r2SCAN+rVV10 run on In3SbTe3 in Cm finished: formation enthalpy = -0.35 eV atom⁻¹
the study of a defect (r2SCAN, against HSE06's band edges) run on rhombohedral LuBi3O6 in R-3, Zn incorporated on the Bi sublattice finished: defect formation energy for a midgap Fermi level, minimized over the allowed atomic chemical potentials = 0.48 eV
DFT-r2SCAN run on LaCuGe2 in Cmcm finished: density = 7.18 g/cm^3, E_hull (compound itself excluded from the hull) = -16 meV per atom, cohesive energy Ec = 4.57 eV atom⁻¹, D(EF) = 0.27 per eV per atom
DFT-r2SCAN run on Ba3(AsO4)2 in R-3m finished: G = 36 GPa, modulus of elasticity = 94 GPa
the study of doping limits (r2SCAN, against HSE06's band edges) run on In3GaO6 in R-3 finished: n-type Fermi-level pinning position below the conduction band edge = -1.77 eV, lowest Fermi level attainable by p-type doping, referenced to the VBM = 1.10 eV
DFT-r2SCAN run on tetragonal ScPd5Sn in P4/mmm finished: formation enthalpy = -0.71 eV atom⁻¹
DFT-r2SCAN run on rock-salt SnAs in Fm-3m finished: density = 6.77 g/cm^3, cohesive energy Ec = 3.11 eV atom⁻¹, D(EF) = 0.307 per eV per atom
r2SCAN+U run on BaDy2MnO5 in Pnma, (011) surface finished: surface energy σ = 1.11 J/m2
DFT-r2SCAN run on orthorhombic Bi2WO6 (031) in Aea2 finished: surface energy σ = 0.71 J/m2
r2SCAN+rVV10 run on trigonal LiTi3Te6 in P-31m (remark: the magnetic order is undecided) finished: magnetic moment = 0.10 μ_B/atom
DFT-r2SCAN run on tetragonal Nb8CrRh23 in P4/mmm finished: formation enthalpy = -0.55 eV atom⁻¹
DFT-r2SCAN run on monoclinic Ag2SnTe2S in Cc finished: atomic volume = 30.0 Å³/atom